{"compound": "orthorhombic ZrTaMo₆", "space_group": "Amm2", "method": "r2SCAN meta-GGA", "volume [Å³ per atom]": 16.5}
{"compound": "tetragonal ScMn₂P₂", "space_group": "I4/mmm", "method": "optPBE-vdW", "volume [Å³ per atom]": 13.5}